Computed values

Lu2O3 (space group R-3c), (0001) surface, 4.9 Å film by PBEsol -> surface energy 1.6 J m⁻²